First-principles data

Cu5Pt4Co3 (P3m1)
functional: rVV10
near-Fermi-level density of states (DOS, window half-width ≈ 0.4 eV): 0.775 states/eV per atom
DOS spin polarization near EF: -34.86 %
max. atomic spin moment ms: 1.805 μ_B

ordered MnTe0.375Se0.625 (Cm)
functional: SOGGA
remark: not the ground state
near-Fermi-level density of states (DOS, window half-width ≈ 0.4 eV): 0.916 states/eV per atom
DOS spin polarization near EF: -11.66 %
max. atomic spin moment ms: 3.073 μ_B